r2SCAN+U predicts that Cu9Nb10F60 (No. 87) has a ΔE_f of -2.86 eV per atom.